DFT results

We ran r²SCAN+rVV10//rev-vdW-DF2 on the CCHC(O)CHC* fragmentation step giving CCHCO* + CHC* on an Rh(211) slab (remark: the same calculation in rev-vdW-DF2 missed its lab check; the slab's lower magnetic state isn't used) and found that its activation barrier from the adsorbed reactant is 0.51 eV.

When SiHCH3* → CH3* + SiH* on Ni/Si-terminated NiSi(111) is calculated with r²SCAN+rVV10//rev-vdW-DF2 (remark: the same calculation in rev-vdW-DF2 missed its lab check), the activation barrier from the adsorbed reactant is 0.87 eV.

When *CHC(CH)O → *CHC(C)O + *H over Ru(10-15) is calculated with r²SCAN+rVV10//rev-vdW-DF2 (remark: the same calculation in rev-vdW-DF2 missed its lab check), the activation barrier from the adsorbed reactant is 0.36 eV.

We ran r²SCAN+rVV10//rev-vdW-DF2 on Ru(C2H5)Cl(CO)3_ads → Ru(C2H4)Cl(CO)3_ads + H_ads on aluminum-terminated RuAl(100) (remark: the same calculation in rev-vdW-DF2 missed its lab check) and found that its activation barrier from the adsorbed reactant is 1.58 eV.

We ran r²SCAN+rVV10//rev-vdW-DF2 on the reaction CO* → C* + O* on Al-terminated θ-CuAl2(001) (remark: the same calculation in rev-vdW-DF2 missed its lab check) and found that its activation barrier from the adsorbed reactant is 0.15 eV and its energy of the transition state relative to the gas-phase reactant is -0.65 eV.

We ran rev-vdW-DF2 on the reaction Ni(cyclo[CCHCHCHCH])(Cp)* → Ni(Cp)* + cyclo[CCHCHCHCH]* on Al/Ni-terminated NiAl(110) (remark: this method missed its lab check; the saddle has no imaginary mode on a rigid slab) and found that its activation barrier from the adsorbed reactant is 0.46 eV.

We ran r²SCAN+rVV10//rev-vdW-DF2 on the reaction Zr(N(CH3)2)* → Zr* + N(CH3)2* on Si-terminated ZrSi2(021) (axes c < a < b) (remark: the same calculation in rev-vdW-DF2 missed its lab check; the barrier may be too low, as DFT didn't follow the whole path) and found that its activation barrier from the adsorbed reactant is 1.47 eV.

We ran optB88-vdW//rev-vdW-DF2 on the reaction NiCp2* → Ni(cyclo[CCHCHCHCH])(Cp)* + H* on Si-terminated NiSi2(111) (remark: the same calculation in rev-vdW-DF2 missed its lab check) and found that its activation barrier from the adsorbed reactant is 1.10 eV and its energy of the transition state relative to the gas-phase reactant is -0.15 eV.

We ran rev-vdW-DF2 on the reaction Al(CH3)3I* → Al(CH3)3* + I* on Mo(111) (remark: this method missed its lab check) and found that its activation barrier from the adsorbed reactant is 0.16 eV.

When Ti(CH3)Cl3_ad → Ti(CH2)Cl3_ad + H_ad on Al-terminated γ-TiAl (110) is calculated with optB88-vdW//rev-vdW-DF2 (remark: the same calculation in rev-vdW-DF2 missed its lab check), the activation barrier from the adsorbed reactant is 1.42 eV and the energy of the transition state relative to the gas-phase reactant is -0.97 eV.

When the reaction CH3CHCH* → CH3CCH* + H* on Ir(111) is calculated with RPBE//rev-vdW-DF2, the activation barrier from the adsorbed reactant is 0.32 eV.

We ran r²SCAN+rVV10//rev-vdW-DF2 on the elementary step CH3C(O)CHCCH2* → CH3CO* + CH2CCH* on Si-terminated IrSi(011) (b < a < c setting) (remark: the same calculation in rev-vdW-DF2 missed its lab check) and found that its activation barrier from the adsorbed reactant is 0.66 eV and its energy of the transition state relative to the gas-phase reactant is -2.65 eV.

We ran RPBE//rev-vdW-DF2 on scission of ScBr* into Sc* and Br* on an Al3Sc(111) surface exposing both Al and Sc and found that its activation barrier from the adsorbed reactant is 1.06 eV.

When the SiCl2I* ⟶ SiClI* + Cl* dissociation on the mixed Ru/Si-terminated (110) facet of RuSi (CsCl type) is calculated with RPBE//rev-vdW-DF2 (remark: the saddle has no imaginary mode on a rigid slab), the activation barrier from the adsorbed reactant is 0.95 eV.

When the reaction SiCl2F2* → SiClF2* + Cl* on Si-terminated PtSi(011) (axes b < a < c) is calculated with r²SCAN+rVV10//rev-vdW-DF2 (remark: the same calculation in rev-vdW-DF2 missed its lab check), the activation barrier from the adsorbed reactant is 0.48 eV and the energy of the transition state relative to the gas-phase reactant is 0.11 eV.

We ran rev-vdW-DF2 on the elementary step AlHCl2* → AlCl2* + H* at the Al/Co-terminated (110) surface of CoAl (remark: this method missed its lab check) and found that its activation barrier from the adsorbed reactant is 0.02 eV and its energy of the transition state relative to the gas-phase reactant is -2.72 eV.

When the reaction CH3NH* → CH3* + NH* on Si-terminated CoSi2(111) is calculated with optB88-vdW//rev-vdW-DF2 (remark: the same calculation in rev-vdW-DF2 missed its lab check), the activation barrier from the adsorbed reactant is 2.38 eV.

We ran RPBE//rev-vdW-DF2 on the reaction Mo((CH3)3CN)2(N(CH3)2)(NH)* → Mo((CH3)3CN)2(NH)* + N(CH3)2* on Mo/N-terminated β-Mo2N(001) (remark: the program warned about an electronic state) and found that its activation barrier from the adsorbed reactant is 0.73 eV.

We ran r²SCAN+rVV10//rev-vdW-DF2 on *SiF2 → *SiF + *F over W(110) (remark: the same calculation in rev-vdW-DF2 missed its lab check) and found that its activation barrier from the adsorbed reactant is 0.20 eV and its energy of the transition state relative to the gas-phase reactant is -2.85 eV.

When the elementary step TiBr2* → TiBr* + Br* at the N/Ti-terminated (100) surface of TiN is calculated with rev-vdW-DF2 (remark: this method missed its lab check), the activation barrier from the adsorbed reactant is 1.45 eV.

We ran optB88-vdW//rev-vdW-DF2 on the reaction Ta((CH3)3CN)(CH3NCH2)(N(CH3)2)2* → Ta((CH3)3CN)(N(CH3)2)2* + CH3NCH2* on Al-terminated Al3Ta(110) (remark: the same calculation in rev-vdW-DF2 missed its lab check; the saddle has no imaginary mode on a rigid slab) and found that its activation barrier from the adsorbed reactant is 1.12 eV.

When the dissociation of adsorbed cyclo[CH(SiI)CHCHCHCH] into adsorbed Cp and SiI on the Si-terminated TiSi(210) surface (lattice parameters b < c < a) is calculated with optB88-vdW//rev-vdW-DF2 (remark: the same calculation in rev-vdW-DF2 missed its lab check; the saddle has no imaginary mode on a rigid slab; the saddle is mainly another motion than the bond's breaking), the activation barrier from the adsorbed reactant is 0.43 eV.

We ran optB88-vdW//rev-vdW-DF2 on the CCHCO* fragmentation step giving CHC* + CO* on an Ni(111) slab (remark: the same calculation in rev-vdW-DF2 missed its lab check) and found that its activation barrier from the adsorbed reactant is 0.50 eV.

We ran RPBE//rev-vdW-DF2 on the reaction Me-amd* → CH3NC(CH3)NCH2* + H* on Co/Si-terminated CoSi(100) (Me-amd: N,N'-dimethylacetamidinate) and found that its activation barrier from the adsorbed reactant is 0.87 eV.

When the reaction MoH2(cyclo[CCHCHCHCH])(Cp)* → MoH2(Cp)* + cyclo[CCHCHCHCH]* on Si-terminated Mo3Si(110) is calculated with optB88-vdW//rev-vdW-DF2 (remark: the same calculation in rev-vdW-DF2 missed its lab check), the activation barrier from the adsorbed reactant is 0.76 eV.

We ran rev-vdW-DF2 on the reaction CH2C(C)CH2* → CH2C(C)CH* + H* on Si-terminated tetragonal MoSi2(112) (remark: this method missed its lab check; the surface itself rearranges) and found that its activation barrier from the adsorbed reactant is 1.18 eV.

When SiH2N(CH3)2(ads) → SiHN(CH3)2(ads) + H(ads) on Ni-terminated δ-Ni2Si(100) (axes b < a < c) is calculated with rev-vdW-DF2 (remark: this method missed its lab check), the activation barrier from the adsorbed reactant is 0.25 eV.

We ran optB88-vdW//rev-vdW-DF2 on the surface reaction Ti(CH3CH(CH2)CH3)Br3(ads) → TiBr3(ads) + CH3CH(CH2)CH3(ads) on Al-terminated Al3Ti(110) (remark: the same calculation in rev-vdW-DF2 missed its lab check) and found that its activation barrier from the adsorbed reactant is 0.39 eV.

We ran rev-vdW-DF2 on the reaction TaH(Cp)* → Ta(Cp)* + H* on N-terminated ε-TaN(10-11) (remark: this method missed its lab check) and found that its activation barrier from the adsorbed reactant is 0.56 eV.